DFT results

With r2SCAN+rVV10, we obtain for a freestanding (111)-oriented cubic Fm-3m HfO2 thin film with a thickness of 2 cation layers (bare) (remark: this method missed its lab check) a (d_1,2 − d_bulk)/d_bulk for cation planes numbered from the surface (mean over both sides of the slab) of -2.8 %.